Calculations on CuAu$_3$Mg$_4$ (R-3m, #166) with EAM (force field) yield a C11 of 146.7 GPa, a C12 of 78.86 GPa, a C13 of 51.44 GPa, a C33 of 173.6 GPa and a C44 of 16.28 GPa. Calculations on a neutral He$_{\mathrm{i}}$ center in W$_{14}$TaTi (Cmmm, #65) (pure-element reservoirs, 32-atom supercell) with GGA-PBEsol (remark: doubtful: the cell isn't fully relaxed) yield an E$_{form}$ of 4.78 eV. With r²SCAN, we obtain for Fe substituting for Mn in BaSrMnO4 (I4mm) (1 in 4) a total magnetization of the cell of 1 μB and a highest spin moment of any atom of 3.225 μB. With r²SCAN, we obtain for Sr3AlO (Pm-3m) a polycrystalline Poisson's ratio ν (Hill average) of 0.279, an isotropic aggregate V$_P$ of 4.465 km/s, a S-wave velocity of the polycrystalline material of 2.471 km/s and a θ$_D$ from the mean sound velocity of 270.9 K. Calculations on a Cd$_{\mathrm{Mo}}$ center (4-fold site) in beta′-MoO$_3$ (substitution level 1/8) with HSE (remark: doubtful) yield a theoretical largest E$_g$ near the Fermi energy of 0.773 eV. When undoped MoO3 (α, Pnma) is measured, the band gap is 3.1 eV. With HSE, we obtain for the (110) surface of LaGa4Al (Cmcm) (8.6 Å film) a work function Φ of 3.26 eV. Calculations on the (0001) facet of Cu$_2$Ni (P-3m1, #164) (t$_{film}$ = 12.2 Å) with GGA-PBEsol (remark: doubtful) yield a work function Φ of 5.05 eV. With HSE12s, we obtain for the (0001) facet of Mo$_3$Ta$_2$ (R-3m, #166) (t$_{film}$ = 18.5 Å) an average DOS within approximately ±0.2 eV of the Fermi level of 0.542 states/eV per atom.